Q: What does a learned potential, quasi-harmonic to first order, on a structure that the potential relaxed and DFT didn't give for Ag3CuTeS in P2_1, monoclinic?
A: The mean linear thermal expansion at 300 K by a learned potential is 25.6 10⁻⁶/K, the mean Grüneisen parameter at 300 K by a learned potential is 1.81 and the thermal pressure coefficient at 300 K by a learned potential is 3.69 MPa/K.

Task: estimate the r2SCANh result for BaInReO6 in P-31c.
Answer: magnetic moment 0.00 μB/atom

Task: estimate the r2SCAN+rVV10 result for Pt5Ge2As3 in Pnma, orthorhombic (spin-restricted).
Answer: formation energy -0.33 eV/atom

Task: estimate the r²SCAN result for Ag2NbO3 in P2_1/c, monoclinic.
Answer: density 6.96 g/cm³, energy above competing phases 9 meV/atom, cohesive energy 5.19 eV/atom and states at Fermi level 0.08 per eV per atom

Q: What does r2SCAN+rVV10 give for Th4AuBi2As(211) in P4/mmm, tetragonal?
A: The surface energy is 1.04 J/m2.

Q: What does rev-vdW-DF2 give for SnSiSe3 in P2_1/m, monoclinic?
A: The density is 4.79 g/cm³.

Q: What does PBEsol+DMFT at 600 K with a fixed double counting give for CrSe2 in P-3m1, trigonal?
A: The magnetic ions' share of the states at the poorer edge of the gap by DMFT, taken as 0 if there is no gap or a wide band sets it is 0.00 % and the mean lasting moment of the Cr atoms by DMFT is 2.76 μB.

Task: estimate the r2SCAN+rVV10 result for CsInPo2 in I4/mcm.
Answer: magnetic moment 0.00 μB/atom

Task: estimate the r²SCAN result for Ir3SbO8 in Immm, orthorhombic.
Answer: volume 11.0 Å³/atom

Q: What does r2SCAN+U give for SrMn(CO3)2 in P-1?
A: The formation energy is -2.17 eV/atom.

Q: What does r²SCAN give for ZnSi2O5 in Cccm?
A: The volume is 14.5 Å³/atom.

Task: estimate the r²SCAN result for Fe3Ni(10-10) in P6_3/mmc, hexagonal (remark: perhaps lowered by a distortion).
Answer: surface energy 2.13 J/m2